First-principles data

zinc-blende SiGe, Ag-for-Si substitution, an ordered alloy, charge 0, spin 1/2, about Cs symmetry, nucleus: Si with 4 Ge at 2.37 to 2.41 Å, 2.37 Å from the atom with the most spin, mean of 2 alike by DD-PBE0 on HSE06 geometries (remark: not the lowest state that a search found; not HSE06's ground state; may be spin-contaminated; sensitive to the k-mesh; rough, as it's sensitive to the k-mesh; the isotropic part lacks core polarization) → isotropic hyperfine interaction with the ²⁹Si nucleus -6.67 MHz, A$_{dip}$(²⁹Si) (A∥ = A$_{iso}$ + 2A_dip) -4.05 MHz
diamond cubic silicon, Se–Pt defect pair (Se$_{Si}$–Pt$_{Si}$), charge +1, spin 1/2, about C1 symmetry, nucleus: Si with 1 Pt at 2.32 Å and 3 Si at 2.33 to 2.41 Å, 2.32 Å from the atom with the most spin by r2SCAN on HSE06 geometries (remark: sensitive to the k-mesh; rough, as it's sensitive to the k-mesh; the isotropic part lacks core polarization) → isotropic hyperfine interaction with the ²⁹Si nucleus -46.4 MHz, A$_{dip}$(²⁹Si) (A∥ = A$_{iso}$ + 2A_dip) -9.48 MHz
4H-silicon carbide [P6$_3$mc, No. 186], complex of a vanadium-for-Si substitution and a C-on-Si antisite, 4H polytype, charge 0, spin 1/2, on the quasi-cubic site of Si and the quasi-cubic site of Si, about C1 symmetry, nucleus: Si with 4 C at 1.87 to 1.89 Å, 3.06 Å from the atom with the most spin by HSE06 (remark: the isotropic part lacks core polarization) → isotropic hyperfine interaction with the ²⁹Si nucleus -35.8 MHz, A$_{dip}$(²⁹Si) (A∥ = A$_{iso}$ + 2A_dip) -2.15 MHz
alpha-quartz silica [P3$_2$21, No. 154], Tc-for-Si substitution, charge +1, spin 1, about C2 symmetry, nucleus: Si with 4 O at 1.59 to 1.66 Å, 3.23 Å from the atom with the most spin, mean of 2 alike by HSE06 (remark: the isotropic part lacks core polarization) → isotropic hyperfine interaction with the ²⁹Si nucleus -6.18 MHz, A$_{dip}$(²⁹Si) (A∥ = A$_{iso}$ + 2A_dip) -0.98 MHz